DFT results

| Formula | Case | Method | Remark | NQCC C_Q for ¹⁷O [MHz] | EFG tensor asymmetry |
|---|---|---|---|---|---|
| amorphous InGaZnO<sub>4</sub> generated with a cooling rate of 270 K/ps | O atom (bonded to 3 In at 2.01 to 2.08 Å), quenched structure 2, no defects | r²SCAN | such values missed their lab check; a learned potential made the glass | 5.61 | 0.60 |